Calculated properties

When an antiparallel bilayer of boron phosphide on WS2 in AbA Cb stacking (sites labeled bottom to top, uppercase for anions and lowercase for cations, strained to the same lattice parameter) is calculated with r2SCAN+rVV10 (remark: not checked against measurements), the energy relative to AbA Ba stacking is -24.63 meV per unit cell, the interlayer spacing d (between the facing atomic planes) is 3.386 angstrom, the electrostatic potential jump from the vacuum below to the vacuum above is 189.4 mV, the in-plane rigid-layer mode frequency is 27.5 cm⁻¹, the layer-breathing phonon frequency with the layers treated as rigid is 54.4 cm⁻¹ and the electron transfer between the layers (positive when the upper layer gains electrons) is -7.88 ×10¹² cm⁻².